DFT results

Compound & Symmetry & Theory & Remark & Result \\
\hline
CsRbLi2Te2 & P4mm & DFT (LDA) & without LO-TO splitting & highest zone-center phonon frequency 325 cm⁻¹ \\
ScAgS$_{2}$ & #156 & DFT (r2SCAN) & - & elastic constant C13 55.54 GPa; elastic constant C33 124.0 GPa; elastic constant C44 10.37 GPa; Poisson's ratio (Hill average) 0.372; longitudinal speed of sound in a polycrystal 4.857 km/s; transverse speed of sound in a polycrystal 2.189 km/s \\